{"compound": "hexagonal tantalum diboride", "system": "biaxially strained by +3% in the (10-10) plane, cell otherwise fixed", "method": "PBEsol", "density of states N(E) averaged over approximately EF ± 0.2 eV [states/eV per atom]": 0.366, "mean magnitude of the group velocity on the Fermi surface [10⁵ m/s]": 8.172, "strain energy per atom [meV atom⁻¹]": 35.60, "mean in-plane stress (negative in compression) [GPa]": 19.66}
{"compound": "Zr2Ti5C3N4", "space_group": "R3m, rhombohedral", "system": "ε_biax = +2.4% in the (0001) plane", "method": "AM05", "density of states N(E) averaged over approximately EF ± 0.4 eV [states/eV per atom]": 0.330}